Simulation summary

## amorphous Si3N4 with 4.3 NH2 and 4.3 NH per nm², carrying the product of N-H* + Ru(acac)2(CO)2 → N-Ru(acac)(CO)2* + Hacac, H2 adsorbed, cell footprint 2.33 nm², gas pressure set to 10 Pa
transition-state theory on HSE06-D3(BJ)//r2SCAN+rVV10 results
remark: not checked against measurements; one patch of a glass that a learned potential made; the precursor's own reaction is doubtful; the slab has a lower form
log10 of the equilibrium fractional coverage by the intact molecule, ignoring reactions (250 °C): -6.9

## clean (0001) facet of Ru, bis(ethylcyclopentadienyl)ruthenium adsorbed on a full inhibitor layer of butyl(dimethylamino)dimethylsilane (bound by SiMe2(nBu)(NMe2) → SiC8H20N* + ½ H2; 1.9 per nm²), less one molecule per cell,, cell footprint 1.57 nm², gas pressure set to 10 Pa
transition-state theory on optB88-vdW//r2SCAN+rVV10 results
remark: not checked against measurements; the inhibitors move aside, over an unknown barrier; with estimated vibrations
log10 of the equilibrium fractional coverage by the intact molecule, ignoring reactions (250 °C): -1.8

## amorphous Al2O3 film surface with an areal OH density of 7.2/nm², H2 adsorbed on a full inhibitor layer of (dimethylamino)dimethyl(octyl)silane (bound by SiMe2(nOct)(NMe2) + H* → SiC10H23* + C2H7N; 2.7 per nm²), cell footprint 1.11 nm², gas pressure set to 10 Pa
transition-state theory on r2SCAN+rVV10 results
remark: this method missed its lab check on layers' densities and losses; includes a surface proton's move; one patch of a glass that a learned potential made; the slab has a lower form
log10 of the equilibrium fractional coverage by the intact molecule, ignoring reactions (250 °C): -8.3

## hydroxylated (0001) surface of hexagonal La2O3 with 10.0 OH groups per nm², MoCl5 adsorbed, cell footprint 1.20 nm², gas pressure set to 10 Pa
transition-state theory on r2SCAN+rVV10 results
remark: not checked against measurements; includes a rearrangement of the surface; the slab has a lower form; the surface has many forms, and lower ones may exist
log10 of the equilibrium fractional coverage by the intact molecule, ignoring reactions (250 °C): 0.0

## amorphous HfO2 film surface with an areal OH density of 6.7/nm², (cyclopentadienyl)tris(dimethylamido)zirconium adsorbed on a full inhibitor layer of (dimethylamino)trimethylsilane (bound by SiMe3(NMe2) + H* → SiC3H9* + C2H7N; 2.5 per nm²), less one molecule per cell,, cell footprint 1.19 nm², gas pressure set to 10 Pa
transition-state theory on ωB97M-V//r2SCAN+rVV10 results
remark: not checked against measurements; one patch of a glass that a learned potential made; with estimated vibrations
log10 of the equilibrium fractional coverage by the intact molecule, ignoring reactions (250 °C): -3.5

## pristine TiN(100), Mo(CO)6 adsorbed on a full inhibitor layer of 1,2,4-triazole (bound by triazole → C2H2N3* + ½ H2; 5.6 per nm²), less one molecule per cell,, cell footprint 1.78 nm², gas pressure set to 10 Pa
transition-state theory on rev-vdW-DF2//r2SCAN+rVV10 results
remark: not checked against measurements; with estimated vibrations
log10 of the equilibrium fractional coverage by the intact molecule, ignoring reactions (250 °C): -7.0

## amorphous SiO2 film surface with an areal OH density of 4.1/nm², Mo(CO)6 adsorbed on a full inhibitor layer of octylphosphonic acid (bound by OctPO3H2 + OH* → PC8H18O3* + H2O; 4.1 per nm²), less one molecule per cell,, cell footprint 1.45 nm², gas pressure set to 10 Pa
transition-state theory on optB88-vdW//r2SCAN+rVV10 results
remark: not checked against measurements; one patch of a glass that a learned potential made; the reference layer relaxed to a lower form; the slab has a lower form; with estimated vibrations
log10 of the equilibrium fractional coverage by the intact molecule, ignoring reactions (250 °C): -6.6

## bare W(110), W(CO)6 adsorbed on a full inhibitor layer of butanethiol (bound by BuSH → C4H9S* + ½ H2; 6.1 per nm²), 1.48 nm² cell, gas at 10 Pa
transition-state theory on optB88-vdW//r2SCAN+rVV10 results
remark: not checked against measurements; with estimated vibrations
log10 of the equilibrium fractional coverage by the intact molecule, ignoring reactions (250 °C): -9.3